Computed values

## CmO(OH) (P21/m)
r²SCAN shifted to the HSE06 gap results
direct absorption onset at α = 1 μm⁻¹: 4.74 eV
calculated offset of the absorption onset above the band gap: 0.27 eV
direct absorption onset at α = 10 μm⁻¹: 5.36 eV
absorption coefficient at 589 nm from direct transitions: 0.00 per μm
ideal solar cell efficiency for a 0.5 μm thick absorber with direct absorption only: 0.0 %

## Ta7Nb5 (Immm)
r²SCAN results
number of 5d electrons per tantalum atom in filled states: 4.0
centroid of the occupied Ta 5d PDOS (EF = 0): -1.65 eV
number of 4d electrons per niobium atom in filled states: 4.3
centroid of the occupied Nb 4d PDOS (EF = 0): -1.69 eV

## Ca3Rh2 (R-3)
r²SCAN results
V/N: 24.1 Å³/atom

## Cr4ZnGaC2 (P-6m2)
r²SCAN results
avg. Bader vol. (Cr): 10.0 Å^3
avg. Bader vol. (Zn): 17.5 Å^3
avg. Bader vol. (Ga): 17.8 Å^3
avg. Bader vol. (C): 10.1 Å^3

## La5Ru2Ir (I4/mcm)
r²SCAN results
bandwidth of hyperbolic dispersion: 0.00 eV
avg. Im ε_inter for λ from 800 to 2500 nm: 49

## PtTe2I (C2/m)
r²SCAN+rVV10 results
reflectance at 450 nm: 63 %
reflectance at 550 nm: 59 %
reflectance at 633 nm: 50 %
reflectance at 650 nm: 49 %

## CuHPO3·2H2O (P212121)
r²SCAN results
E above hull: 114 meV/atom
cohesive energy of the solid: 3.99 eV atom⁻¹
mass per unit volume: 2.73 g/cm3

## Sr2Au3ZnIn4 (P-4m2)
r²SCAN results
interband part of Im ε(ω) at a photon energy of 3 eV: 7.5
interband part of Im ε(ω) at a photon energy of 5 eV: 4.8